| formula | symmetry | functional | N(E$_F$) with SOC [per eV per atom] |
|---|---|---|---|
| Ba2SrSn2Sb4 | C2/m | r2SCAN+rVV10 | 0.31 |
| ordered Nb$_7$W$_{0.5}$Mo$_{0.5}$ | Cmmm | r2SCAN | 1.21 |
| NbNi$_2$TeSe | Pnma | r2SCAN+rVV10 | 0.60 |
| Pd$_2$BiAs | R$\bar{3}$m | r2SCAN | 0.47 |